DFT results

formula & symmetry & system & theory & result \\
\hline
TaNb4CN4 & P3m1 & +6.75% shear strain between [11-20] and [0001] & DFT (PBE) & mean nearest-neighbour distance 2.171 Å; minimum first-shell distance around Ta 2.165 Å; maximum first-shell Ta–neighbour separation r_max 2.300 Å \\
BaTaO3 & Pm-3m & -2% biaxial strain in the (111) plane & rev-vdW-DF2 & average volume per atom 13.5 Å3/atom \\
Ni3CoN & R3m & - & PET-OMat-S (machine-learned potential) & enthalpy of formation 0.22 eV atom⁻¹ \\
SnSi3C2Ge2 & Pm & (010) biaxial strain, ε = +1.6% & DFT (r2SCAN) & average volume per atom 17.0 Å3/atom \\